In2Al2PAs3 [Amm2], neutral Al interstitial, 32-atom cell, from the pure elements by MACE-MPA-0 (machine-learned potential) → E_form 2.0 eV